Calculated properties

crystal  symmetry  case  method  result
KGeO(PO4)  Pna2_1  -  HSEsol  theoretical least direct gap 5.87 eV; density 3.77 g/cm³; energy above competing phases -25 meV/atom
Cs2FeGaS4  C2/m  -  r2SCAN  theoretical least direct gap 1.70 eV
Rb2O  P4_2/mnm  spin polarisation off  PBE  theoretical least direct gap 0.29 eV
NbS2ICl  Cm  -  HSE06  theoretical least direct gap 2.38 eV
CsBaSb  Pnma  -  HSE06  theoretical least direct gap 1.89 eV
Co2P2O7  C2/m  -  r²SCAN+U  theoretical least direct gap 3.72 eV
CaAs  P-62m  -  HSEsol  theoretical least direct gap 1.51 eV; density 3.70 g/cm³; energy above competing phases -41 meV/atom
PbGe2O6  P-31m  -  r²SCANh  theoretical least direct gap 1.72 eV; theoretical band gap with spin-orbit coupling 1.64 eV; density 7.78 g/cm³; energy above competing phases 6 meV/atom